{"compound": "corundum (aluminium oxide)", "system": "As-on-O substitution, total magnetization (μB): 0 for q = +3, 1 for q = +2, metastable minimum for q = +2", "method": "DD-r2SCAN", "remark": "it has rearranged away from the named sites; one charge is never the lowest (negative U)", "ε(3+/2+) − Ev [eV]": 5.52, "Ec − ε(3+/2+) [eV]": 4.63}
{"compound": "Si2CN4", "space_group": "Aea2", "system": "Re on C's site", "method": "r2SCAN with HSE06 band edges", "remark": "spin-orbit coupling matters here, and is left out; less sure for a partly filled d or f shell; the carriers may be the host's own; a charge may not be stable; the host's gap may be too narrow", "ε(1−/2−) − Ev [eV]": 4.43, "Ec − ε(1−/2−) [eV]": 1.34}
{"compound": "bixbyite indium sesquioxide", "space_group": "Ia-3", "system": "Cd-on-In substitution, 6-coordinate In site, mean In–O bond length 2.19 Å, spin-only moments 2 μB (charge +1) and 1 μB (charge 0)", "method": "r²SCAN", "remark": "the same atoms are lower as another defect; the host itself traps this carrier about as well; this method missed its lab check", "ε(1+/0) − Ev [eV]": 0.01, "donor ionization energy (1+/0) [eV]": 1.66}
{"compound": "zinc-blende ZnS", "space_group": "F-43m", "system": "N-on-S substitution", "method": "DD-RSH-CAM", "remark": "not converged with the cell's size; a lower state may be missing; this method missed its lab check", "ε(2+/0) − Ev [eV]": 0.48, "Ec − ε(2+/0) [eV]": 3.61, "acceptor ionization energy (0/1−) [eV]": 0.79, "Ec − ε(0/1−) [eV]": 3.30}